Computed values

## CrTi2HfN4 (Cmmm)
DFT (PBEsol) results
net magnetic moment: 0.12 μB/atom

## Cs1 F6 Mn1 (R3̄m, No. 166)
DFT (PBEsol) results
net magnetic moment: 0.25 μB/atom

## Fe1 Pt2 Si1 (Fmmm, No. 69)
DFT (r2SCAN) results
net magnetic moment: 0.71 μB/atom

## Ba2FePbO6 (Fm-3m), at 3 GPa
TM results
remark: not the ground state
net magnetic moment: 0.35 μB/atom